Calculated properties

SiGeO4 (space group I-4, #82), 3/3 superlattice | PBEsol | mean electron mass: 0.69 m_e
BeMg2SSe2 (space group Imm2, #44) | optPBE-vdW | mean electron mass: 0.25 m_e